First-principles data

1. alpha-Al$_{2}$O$_{3}$, $\mathrm{C_{O}}$–$\mathrm{Y_{Al}}$, charge 0, spin 1, about C1 symmetry, nucleus: O with 3 Al at 1.83 to 2.02 Å and 1 Y at 2.26 Å, 2.69 Å from the atom with the most spin: HSE ¹⁷O Fermi contact term -12.6 MHz, electron–nuclear dipolar coupling constant T for ¹⁷O (A∥ = A$_{iso}$ + 2T) -4.43 MHz, oxygen-17 quadrupole coupling constant (QCC) 2.78 MHz, nuclear quadrupole coupling asymmetry η 0.76, spin density integrated over the atom's Voronoi cell 0.052 electrons, net s-electron spin within the atom's projector augmented-wave sphere 0.003 electrons
2. Ge(111), with one H on each top Ge atom, etch step (*Ge)2GeCl2 + Cl(g) → (*Ge)GeCl3 + *Ge• (Cl• breaking the Ge-Ge back bond; once the site has reacted with 1 HCl), 1.25 nm² cell: rev-vdW-DF2//r²SCAN+rVV10 (remark: r2SCAN+rVV10 missed its lab check on barriers; a barrierless path may exist; its electronic state is in doubt; semilocal DFT tends to lower or remove radicals' barriers) activation barrier from the start of the path -0.01 eV, backward reaction barrier 0.08 eV, overall barrier (largest rise from any state to a later one) 0.00 eV
3. a-Zn$_{2}$SiO$_{4}$, reaction Si-O + NH3 → Si-NH2 + H-O of one molecule with one Si-O bond, one site chosen for a low-lying TS, bond length 1.63 Å, attacked Si neighbors: 4 O, leaving O neighbors: 1 Si + 2 Zn, angles to the bond: 112°, 141°: PBE0-D3(BJ) on r²SCAN+rVV10 geometries (remark: barely checked against measurements; a learned potential made the glass; other bonds change too; probably about 0.2 eV too low, to judge by coupled cluster on molecules; the search is unsure in glasses with a metal; the attacked bond doesn't fully break; includes a lasting rearrangement of the glass) saddle-point energy (isolated molecule + pristine glass taken as zero) 0.50 eV
4. monoclinic HfO2 (space group P21/c), In on Hf's site next to Ta on Hf's site, charge +1, spin 1/2, about C1 symmetry, nucleus: Ta with 7 O at 1.93 to 2.25 Å, part of the defect, 3.71 Å from the atom with the most spin: DD-PBE0 on HSE06 geometries (remark: transition-metal guests' couplings missed their lab check; the isotropic part lacks core polarization) dipolar hyperfine coupling constant of ¹⁸¹Ta (T in A∥ = a$_{iso}$ + 2T) 0.31 MHz
5. tetragonal TiTaN$_{2}$ (space group I4$_{1}$/amd), O bound to the Ta vacancy, O next to 1 Ti, 2 Ta and 3 N, one Ti moved from its own site to an Ta site: r²SCAN (remark: the real crystal is probably full of vacancies, unlike this ideal one) nearest O–Ti separation 1.95 Å, nearest O–Ta separation 2.00 Å, nearest O–N separation 2.16 Å, distance from O to the nearest ideal Ti lattice site (vacant) 1.20 Å
6. an O vacancy near the interface of HfO2 on GaN(0001), 3.9 Å into the amorphous HfO2 from interface 2, the N face, (000-1), of GaN against HfO2, at a site bonded to 4 Hf: HSE (remark: one site in one model; the defect moves or rebonds away from this site) total spin magnetisation in charge state +2 0.00 μ_B, d(Hf–Hf), shortest across the vacancy in the +2 charge state 3.32 Å
7. NbC (space group Fm-3m), Rh migration by the vacancy mechanism, on C's site, paired with a vacancy of C: optB86b-vdW on r²SCAN geometries (remark: not checked against measurements) vacancy–solute binding energy, positive for attraction 0.01 eV
8. α-MoO$_{3}$ (010), clean surface, ligand transfer O* + CH3COCl → O-CO(CH3)* + Cl*, which hands Cl to a top Mo atom (originally bonded to 6 O), 1.29 nm² surface cell: rev-vdW-DF2//r²SCAN+rVV10 (remark: not checked against measurements; the slab may be too thin) adsorption energy of the unreacted molecule (negative = exothermic) -0.29 eV, ΔE$_{rxn}$ (separated reactants → product) 0.38 eV
9. cubic Mo$_{3}$Si (space group Pm-3n), $\mathrm{Zn_{Si}}$, rich limits from the elemental reference phases or the onset of spontaneous vacancy formation, neglecting secondary compound phases: r²SCAN (remark: not checked against measurements) heat of solution of bulk zinc at the Mo-rich limit -0.21 eV, heat of solution of bulk zinc at the Si-rich limit 1.11 eV
10. a single Co adatom on two layers of pseudomorphic Ni on Cu(100): transition-state theory on RPBE with PBEsol's prefactor (remark: not checked against measurements; the added element's arrangement is assumed; the prefactor is assumed, and may be tenfold off) k$_{ex}$ per path, adatom ↔ surface atom (T = 25 °C) 180 s⁻¹, k$_{ex}$ per path, adatom ↔ surface atom (T = 100 °C) 21000 s⁻¹, k$_{ex}$ per path, adatom ↔ surface atom (T = 250 °C) 4.9e+06 s⁻¹, k$_{ex}$ per path, adatom ↔ surface atom (T = 400 °C) 9.9e+07 s⁻¹
11. formation of C* and O* from CO* on Mo(321) already covered by 9.0 CO per nm², surface cell area 1.11 nm²: RPBE//rev-vdW-DF2 (remark: the surface itself rearranges; the layer rearranges into a lower form than its reference; the layer has a lower arrangement that the search missed; counts from the reactant's rearranged layer; the search may have missed a lower arrangement of the layer; no saddle was found on the path) maximum energy along the proposed reaction path, relative to the adsorbed reactant 0.00 eV
12. the aqueous oxidation of the Si-Si bond of Si(SiH3)2F-SiH3 (a cluster model of silicon) by H2O2 with HCl, 3 further explicit waters, etchant at 1 mol/L, its parts already together, one-step oxidation: ωB97M-V/SMD//B3LYP-D4 (remark: this method missed its lab check) Gibbs energy of activation at 25 °C taken as the largest increase from the reactants or any preceding minimum 103.4 kJ/mol, per-bond log10 TST rate (rate in s⁻¹) for 1 M preassociated etchant at T = 25 °C -5.3
13. lanthanum-doped monoclinic HfO$_{2}$, S.G. P21/c, 6.25% cation-site doping, O-site vacancies 1.56% compensating and 3.12% uncompensated, fully relaxed, single Hf$_{30}$La$_{2}$O$_{61}$ SQS: HSE06 on r²SCAN+rVV10 geometries (remark: not checked against measurements) calculated bandgap energy (counting any defect levels) 1.20 eV
14. zinc-blende CdTe (space group F-43m), interstitial H, net spin 1 μB at charge 0 and 0 μB at charge -1: DD-r²SCAN (remark: one charge is never the lowest (negative U); such values missed their lab check) lattice relaxation energy in charge state 0, starting from the relaxed structure of charge state -1 0.70 eV
15. a-In-Zn-O (cation ratio In:Zn = 5:1), O atom (bonded to 4 In; 2.77 Å from the defect) at interstitial H (charge -1; as H on metal; nearest metals In at 1.9 Å, In at 2.0 Å, In at 2.9 Å, In at 3.1 Å and In at 3.3 Å): r²SCAN (remark: not checked against measurements; a learned potential made the glass; usually not the lowest form at this charge; includes a lasting rearrangement of the glass; without the cell's charged background, about 0.2 eV higher per unit of positive charge; with the core hole its sign may differ) O 1s binding energy shift without final-state effects, relative to the O average in the defect-free film 0.37 eV, initial-state chemical shift of the O 1s XPS binding energy from the same atom's defect-free value -0.06 eV
16. gaseous AlMe(OH)2, name: dihydroxo(methyl)aluminium: binary-encounter-Bethe (BEB) theory on G0W0 levels//ωB97X-D3(BJ) (remark: not checked against measurements) total cross section for ionization by electron impact at 100 eV 9.74 Å², total cross section for ionization by electron impact at 200 eV 7.92 Å², total cross section for ionization by electron impact at 500 eV 4.74 Å², total cross section for ionization by electron impact at 1000 eV 2.89 Å²
17. Ge-Si bond breaking by HF(aq) in SiGe modeled as a Ge(SiH$_{3}$)(OH)$_{2}$-SiH$_{3}$ cluster, 4 added explicit waters, c(etchant) = 1 mol/L, associative path instead of the lowest path located: PBE0-D3(BJ)/SMD//B3LYP-D4 (remark: this method missed its lab check; ωB97M-V's barriers for Ge and SiGe are far above those from measured etch rates) Gibbs energy of activation at 25 °C taken as the largest increase from the reactants or any preceding minimum 146.0 kJ/mol
18. adsorbate-free monoclinic ZrO$_{2}$(-111), band of the Hf-Cl stretch of Cl bonded to Hf (one mode per cell) at the reacting site after the step HfCl3* → HfCl2* + Cl* (earlier: HfCl4 dissociates at its bond to Cl), cell area 1.3 nm²: r²SCAN+rVV10 (remark: such values missed their lab check in r2SCAN+rVV10; the product may have lower forms; less sure, as it couples to atoms that were held) harmonic vibrational wavenumber ν̃ 392 cm⁻¹
19. PtHCl(CO)$_{2}$ + SiH$_{4}$ → PtH$_{2}$(CO)$_{2}$ + SiH$_{3}$Cl TS (ligand exchange, gas phase), singlet PES, step 1/2: ωB97X-D3(BJ) r(Pt–Cl) of the scissile bond 2.43 Å, Mayer bond order of the Pt–Cl bond broken in the reaction 0.62, r(Si–H) of the scissile bond 1.66 Å, Mayer bond order of the Si–H bond broken in the reaction 0.61, separation of the platinum and hydrogen atoms between which the reaction forms a bond 1.72 Å, bond order (Mayer) of the Pt–H bond formed on going from reactants to products 0.36
20. amorphous In-Ga-Zn oxide (In:Ga:Zn = 1:3:6), Zn atom (bonded to 2 O and 1 H; to 3 O without the defect; 1.45 Å from the defect) at an O vacancy holding one H (charge -1; as H on metal; the missing O was bonded to 1 Ga and 3 Zn; nearest metals Zn at 1.5 Å, Ga at 1.7 Å, Zn at 2.0 Å, Zn at 2.3 Å and Ga at 3.4 Å): r²SCAN (remark: not checked against measurements; a learned potential made the glass; metals trap two of the electrons, and in HSE06 such forms are almost never as stable as charge +1; without the cell's charged background, about 0.2 eV higher per unit of positive charge; with the core hole its sign may differ) Zn 1s binding energy shift without final-state effects, relative to the Zn average in the defect-free film 0.78 eV, initial-state chemical shift of the Zn 1s XPS binding energy from the same atom's defect-free value 0.11 eV
21. O/W(110) (2×1), 0.5 ML in threefold hollow sites, band of the symmetric C-H stretch of CH3 bonded to Si (3 modes per cell) at the reacting site after the step SiMe3(NMe2) → SiMe3* + NMe2*, cell area 1.1 nm²: rev-vdW-DF2 (remark: such values missed their lab check in r2SCAN+rVV10; the product may have lower forms) intensity-weighted band center in the harmonic approximation 2934 cm⁻¹
22. bixbyite-phase In$_{2}$O$_{3}$(111) after hydroxylation, with 3.4 OH/nm² in bridging positions, O atom (in C2H6GaO; bonded to H and Ga; accepting an H bond from O) of the adsorbed product of the step O-GaEt2* + H2O → O-GaEt(OH)* + C2H6 (earlier: GaEt3 binds at O-H and loses Et as C2H6), coverage 0.56 × 10¹⁴ cm⁻²: r²SCAN+rVV10 (remark: the product may have lower forms) bond length d(O-H) 0.96 Å, bond length d(O-Ga) 1.86 Å, H···acceptor distance of the hydrogen bond accepted from O 1.76 Å, height along the surface normal, measured from the adsorbate-free slab's topmost heavy atom 1.8 Å
23. bare GaAs(110) surface, reaction GaCl3(g) → GaCl2* + Cl* (dissociative adsorption; GaCl2 goes to the As atom and Cl to the Ga atom) at two bonded surface atoms (bare Ga and bare As), 1.35 nm² surface cell: transition-state theory on HSE06-D3(BJ)//r²SCAN+rVV10 (remark: r2SCAN+rVV10 missed its lab check on barriers) log10 of the rate constant in s⁻¹ from the adsorbed state at 400 °C 7.0, log10 of the rate constant in s⁻¹ from the adsorbed state at 550 °C 8.1, log10 of the rate constant in s⁻¹ from the adsorbed state at 700 °C 8.8
24. cubic SiC (space group F-43m), Nb_Si at the Si core of the Lomer edge dislocation, Burgers vector 1/2⟨110⟩, line along ⟨110⟩, glide plane (001), core structure: 5/7 ring, one defect per 12.3 Å of line: r²SCAN (remark: not checked against measurements; the crystal between the cell's cores is strongly sheared) ε(+1/0) − E$_{VBM}$,bulk at the core 1.41 eV
25. a-Ga-Zn-O (cation ratio Ga:Zn = 5:1), O atom (bonded to 3 Ga; 2.73 Å from the defect) (the lower in shift of 2 such) at an O vacancy with one H 2.9 Å away (charge -1; as H on metal; the missing O was bonded to 3 Ga; the metals nearest to the vacant site are Ga at 1.5 Å, Ga at 1.6 Å, Ga at 2.1 Å, Ga at 3.1 Å and Ga at 3.5 Å): r²SCAN (remark: not checked against measurements; a learned potential made the glass; metals trap two of the electrons; without the cell's charged background, about 0.2 eV higher per unit of positive charge; with the core hole its sign may differ) O 1s binding energy shift without final-state effects, relative to the O average in the defect-free film -0.15 eV, initial-state chemical shift of the O 1s XPS binding energy from the same atom's defect-free value -0.17 eV
26. tetragonal (P42/nmc) Hf0.25Zr0.75O2 with Mg on 3.12% of the cation sites and compensating vacancies on 1.56% of the O sites, stress-free, one quasi-random Zr24Hf7MgO63 cell: LDA (remark: not checked against measurements) shortest lattice parameter of the pseudocubic cell 5.023 Å, intermediate pseudocubic lattice constant 5.023 Å, maximum pseudocubic lattice parameter 5.095 Å
27. iridium adatom on platinum (111): r²SCAN+rVV10 (remark: this method missed its lab check on metal adatoms; the program warned about an electronic state) E$_{b}$ of the adatom relative to the free atom (negative = bound) -5.038 eV
28. interstitial C near the SiO$_{2}$/4H-SiC interfaces on both polar faces (model 3), 0.6 Å into the amorphous SiO2 from interface 2, the C face, (000-1), of 4H-SiC against SiO2, bonded to 1 C + 1 O at charge +2, bonded to 1 C + 1 H + 2 Si at charge -2: HSE (remark: one site in one model; includes a wider rearrangement of the stack; the defect moves or rebonds away from this site; this method missed its lab check) effective correlation energy U (negative for negative-U behavior), charge state -1 0.51 eV
29. bilayer of α-In2Se3-type Al2Te3 (fourfold side down) in AbBcA CaAbC stacking, atomic planes listed from the bottom, A/B/C for anions and a/b/c for cations: HSE06-D3(BJ) on r²SCAN+rVV10 geometries (remark: not checked against measurements; rough, as the gap is nearly or fully closed; sensitive to the layer spacing, which this method didn't relax) E$_{rel}$ (reference: AbBcA BcCaB stacking) 11.87 meV per unit cell
30. the reaction H2* + O* → OH* + H* on Al/Ru-terminated RuAl(110): RPBE//rev-vdW-DF2 (remark: not checked against measurements) reaction energy relative to isolated adsorbed species, without coadsorbate interactions 0.04 eV
31. a-In-Zn-O (cation ratio In:Zn = 2:1), O atom (neighbours In at 2.09 Å (which has 5 O), In at 2.17 Å (5 O), In at 2.19 Å (6 O), In at 2.35 Å (6 O)), quenched, defect-free, sample ID 7: r²SCAN ΔSCF (remark: not checked against measurements; a learned potential made the glass) O 1s binding energy relative to the average for oxygen in the defect-free film 0.43 eV
32. clean Rh(111) surface after uptake of 5.4 S atoms/nm², removal of one surface atom as Rh(g), 0.75 nm² surface cell: RPBE//r²SCAN+rVV10 (remark: not checked against measurements; an upper bound; r2SCAN+rVV10's magnetism here may be an artefact) removal energy at the easiest site found, with any ligands taken from the surface 6.32 eV